crystal & space group & case & functional & remark & specific surface energy [J m⁻²] \\
\hline
NbMo5 & C2/m & (010) surface, 4.5 Å film & HSE03 & doubtful: it includes the strain energy of another functional's geometry & 3.0 \\